Pb₂GaTaN₄ (#99), pressure: 6 GPa / DFT-PBEsol / a-axis length 3.847 Å / unit cell dimension c 7.582 Å / ρ 10.67 g/cm^3 / ⟨dNN⟩ 2.033 Å / minimum distance from Pb to its nearest neighbors 2.219 Å / maximum first-shell Pb–neighbour separation r_max 2.360 Å
SrMgI4 (R-3m) / DFT-PBE / calculated minimum direct band gap 2.161 eV
scandium tantalate (#119), using the YTaO₄ cell parameters / DFT-PBE (remark: without LO-TO splitting) / highest phonon wavenumber at q = 0 (without LO–TO splitting) 598 cm-1
Al5Co2MnPtNi (Pm), on the lattice of Fe5Co2MnPtNi / DFT-PBE / net magnetization 0.1 Bohr magnetons per atom
RuCoTi₂Si₈ (#10) / DFT-PBE / ρ 4.359 g/cm^3 / ⟨dNN⟩ 2.418 Å / a-axis length 6.364 Å / unit-cell parameter b 3.660 Å / unit cell dimension c 8.138 Å / cell angle beta (conventional cell) 105.1 °
RhCo (#166) / PET-OMat-S (machine-learned potential) / volume 13 Å³/atom
MoSTe, ultrathin sheet, using the HfSTe cell parameters / DFT-HSE06 / maximum local spin moment 2.137 Bohr magnetons
In3PAs2 (C222) / r2SCAN+rVV10 (remark: doubtful: it includes the strain energy of another functional's geometry) / E_f -0.3 eV/atom
CdGe₂I₆ (#164) / DFT (LDA) / electron effective mass 0.55 mₑ
PbZr₃O₄F₆ (#225), +1.5% (001) biaxial strain / CHGNet 0.3.0 (machine-learned potential) / energy relative to the unstrained structure 2.773 meV atom⁻¹ / average in-plane stress (tensile positive) 2.227 GPa
CoPdGe₂ (#4) / PET-OMat-S (machine-learned potential) / volume 14 Å³/atom
TiNb₃Si₂C₆ (#156) / PET-OMAD-S (machine-learned potential) (remark: without LO-TO splitting) / highest phonon wavenumber at q = 0 (without LO–TO splitting) 788 cm-1
InGaAl₂O₆ (#8) / DFT-PBE / volume 11 Å³/atom
HfPtS₄ (#10), +0.8% (001) biaxial strain / optB88-vdW / volume 21 Å³/atom
Al₂PAs (#160), under biaxial strain of +3% in the (0001) plane, other dimensions fixed / DFT-PBEsol (remark: without LO-TO splitting) / highest phonon wavenumber at q = 0 (without LO–TO splitting) 396 cm-1
LaRhSi3 (I4mm), +1.2% shear strain between [100] and [001] / DFT-r2SCAN / lowest optical-branch frequency at the BZ center (negative for an imaginary mode) 128.3 cm-1